Computed values

According to r2SCAN+rVV10, the 119Sn Mössbauer spectrum of indium tin chloride InSnCl3 (R3c, no. 161) has a Sn isomer shift relative to CaSnO3 or SnO2 of 3.80 mm/s, a ΔEQ(Sn) of 1.05 mm/s, an EFG tensor eigenvalue Vzz for Sn of -12.7 ×10²¹ V/m² and an asymmetry parameter of the electric field gradient at Sn of 0.00.

According to r2SCAN+rVV10, the 119Sn Mössbauer spectrum of potassium tin sulfide K4SnS4 (P42/nmc, no. 137) has a Sn isomer shift relative to CaSnO3 or SnO2 of 1.23 mm/s, a ΔEQ(Sn) of 0.04 mm/s, an EFG tensor eigenvalue Vzz for Sn of -0.46 ×10²¹ V/m² and an asymmetry parameter of the electric field gradient at Sn of 0.00.

According to r²SCAN, the 119Sn Mössbauer spectrum of Mg6GaSn2 intermetallic (Immm, no. 71) has a Sn isomer shift relative to CaSnO3 or SnO2 of 1.82 mm/s, a ΔEQ(Sn) of 0.16 mm/s, an EFG tensor eigenvalue Vzz for Sn of -1.92 ×10²¹ V/m² and an asymmetry parameter of the electric field gradient at Sn of 0.39.

At the r²SCAN level, the 119Sn Mössbauer spectrum of Sr4GaSn intermetallic (C2/c, no. 15) shows a Sn isomer shift relative to CaSnO3 or SnO2 of 1.92 mm/s, a ΔEQ(Sn) of -1.11 mm/s, an EFG tensor eigenvalue Vzz for Sn of 13.1 ×10²¹ V/m² and an asymmetry parameter of the electric field gradient at Sn of 0.36.

According to r²SCAN, the 119Sn Mössbauer spectrum of LaNi4Sn (Cmmm) has a Sn isomer shift relative to CaSnO3 or SnO2 of 1.56 mm/s, a ΔEQ(Sn) of 0.46 mm/s, an EFG tensor eigenvalue Vzz for Sn of -5.00 ×10²¹ V/m² and an asymmetry parameter of the electric field gradient at Sn of 0.86.

According to r²SCAN, the 119Sn Mössbauer spectrum of LaPd2SnBi (P4/nmm) has a Sn isomer shift relative to CaSnO3 or SnO2 of 1.76 mm/s, a ΔEQ(Sn) of 1.04 mm/s, an EFG tensor eigenvalue Vzz for Sn of -12.5 ×10²¹ V/m² and an asymmetry parameter of the electric field gradient at Sn of 0.00.

According to r²SCAN, the 119Sn Mössbauer spectrum of Cu6GaSn intermetallic (P-6m2, no. 187) has a Sn isomer shift relative to CaSnO3 or SnO2 of 1.50 mm/s and a ΔEQ(Sn) of 0.05 mm/s.

At the r²SCAN level, the 119Sn Mössbauer spectrum of SnMgTeO6 (P321, no. 150) shows a Sn isomer shift relative to CaSnO3 or SnO2 of 0.08 mm/s, a ΔEQ(Sn) of 0.32 mm/s, an EFG tensor eigenvalue Vzz for Sn of -3.86 ×10²¹ V/m² and an asymmetry parameter of the electric field gradient at Sn of 0.06.